Calculated properties

WAlO4 (C2/m, #12), P incorporated on the O sublattice (site 1 of 3), x_P = 6.25%; r2SCAN; calculated maximum gap around the Fermi energy 0.713 eV; calculated highest occupied to lowest unoccupied eigenvalue gap 0.000 eV
YPd2Ga, thin (100)-oriented layer, approx. thickness 7 Å, In instead of the outermost Ga; HSE06; workfunction 4.29 eV
SrCa2LaIr (P2/m), Rh substituting for Ir, 1 in 6; PBEsol; substitution energy -0.02 eV
IrCo2Cu2Al5 (C2/m, #12), (010) surface plane, 6.0 Å thick film; r2SCAN; N(E) within ~0.2 eV of EF 0.512 states/eV per atom
Pd2Au5Ag (Pbam, #55), Cd incorporated on the Ag sublattice, 1 in every 4 substituted; PBEsol; N(E) within ~0.4 eV of EF 0.344 states/eV per atom
Ti8Nb (I4/mmm), (110) surface, 12.3 Å film; PBEsol; surface energy per unit area 1.84 J m⁻²
Cu2SnS2Se (Cmc21), (110) surface, 17.3 Å film; PBEsol; VBM depth below vacuum 4.87 eV
Ti2Mo3Si3 (Ibam), (010) surface, 9.7 Å film; r2SCAN; N(E) within ~0.2 eV of EF 0.680 states/eV per atom